Compound, Space group, Theory, Formation energy from the elements [eV per atom]
Y10Sb3Se7, C2/m, r2SCAN+rVV10, -1.85
MnNb2Se4, C2/m, r2SCAN meta-GGA, -1.00
Mn2FeN2, I4/mmm, r2SCAN meta-GGA, -0.46
Zr3RuCu2, P4/mmm, r2SCAN meta-GGA, -0.30
NaC6O2Br4, P21/c, r2SCAN+rVV10, -0.27
RaSrInSbO6, F-43m, r2SCAN meta-GGA, -2.34
Ba2NpS6, P42/nmc, r2SCAN+rVV10, -1.79
Sc2NiPdBi2, Pm, r2SCAN meta-GGA, -0.80
LiCaBi, P-62m, r2SCAN+rVV10, -0.96
KCoMnCl5, C2/c, r2SCAN+U+rVV10, -1.56
PuNiP, P63/mmc, r2SCAN meta-GGA, -1.13
Rb6ZnCoO5, Cm, r2SCAN+U, -1.36
Sc8O2N, P-3m1, r2SCAN meta-GGA, -1.48
Mg6Sn2Ge, Immm, r2SCAN meta-GGA, -0.28
Sc5TiAg4, P4/mmm, r2SCAN meta-GGA, -0.19
BaYRh4, F-43m, r2SCAN meta-GGA, -0.40
C16H11BrO, Pc, r2SCAN+rVV10, -0.03
ScWMo, Imma, r2SCAN meta-GGA, 0.06
Tl3BiNp2S6, C2/m, r2SCAN+rVV10, -1.16
Ba2Au, P-3m1, r2SCAN+rVV10, -0.51
AgMgPdF6, C2/c, r2SCAN meta-GGA, -2.17
Hf5Ru4Al, P4/mmm, r2SCAN meta-GGA, -0.72
Ho5Au2Sb, I4/mcm, r2SCAN meta-GGA, -0.89
VCo4Ga3, I4/mmm, r2SCAN meta-GGA, -0.25
Nb15Rh, Pm-3m, r2SCAN meta-GGA, -0.09
Tl3Ce3PaS8, R-3m, r2SCAN+rVV10, -1.70
V2CoIrGe2, Pm, r2SCAN meta-GGA, -0.44
CaLa2Cu3, P4/mmm, r2SCAN meta-GGA, -0.08
MgZnBr4, C2/m, r2SCAN+rVV10, -1.34
KGdNiO3, Cmcm, r2SCAN+U, -2.21
BaSrMgS3, Pnma, r2SCAN+rVV10, -2.17
MnNi2, C2/m, r2SCAN meta-GGA, -0.18